Simulation summary

Hg2Te3Zn (Cc, #9)
functional: Boltzmann equation in r²SCAN+rVV10
coherence fraction κC/(κP + κC) at 300 K in vdW-corrected r2SCAN: 16.24 %
ratio of largest to smallest principal lattice thermal conductivity at 300 K from the phonon Boltzmann equation at the r²SCAN level: 1.33
minimum principal component of κph(300 K) from the BTE at the r²SCAN level: 0.51 W m-1 K-1
mean relative phonon linewidth at 300 K (dispersion-corrected r2SCAN): 6.3 %
mean κ_lat at T = 300 K obtained by solving the phonon Boltzmann equation with r2SCAN force constants: 0.61 W m-1 K-1